Simulation summary

formula; symmetry; theory; result
C₇H₁₅BF₃N₃O₃S; P1̄, triclinic; r2SCAN+rVV10; electron effective mass m* 12.00 m₀
Ga₂Y₄S; C2/m, monoclinic; r2SCAN; net magnetization 0.00 μ_B/atom
AlGaMgS₄; Imma, orthorhombic; r2SCAN; E_f -1.20 eV/atom
LaTi2Ni2; I4/mmm; r2SCAN; "CIELAB lightness L* 78; CIELAB a* 2; b* 3; metric chroma C*_ab 3"
zinc monoxide; P6₃mc, hexagonal; r2SCAN; "3d orbital population per Zn atom (occupied states) 9.9; band center ε_3d − E_VBM of occupied Zn states -4.64 eV; 2p orbital population per O atom (occupied states) 5.4; band center ε_2p − E_VBM of occupied O states -3.14 eV"
C₁₂H₂₀Cl₂ORuS; P1̄, triclinic; r2SCAN+rVV10; average volume per atom 9.5 Å^3/atom
ThCeCa₂N₄; P2/m, monoclinic; r2SCAN shifted to the HSE06 gap; "refractive index n at 589 nm for polarisation normal to (100) 2.82; real part of the refractive index for E ∥ b at 589 nm 3.21; refractive index n_c at 589 nm 3.25"
Ni₃MnLa₂Sb₄; P4̄m2, tetragonal; r2SCAN; product of resistivity and electron mean free path along the least favourable axis 56.1 ×10⁻¹⁶ Ω m²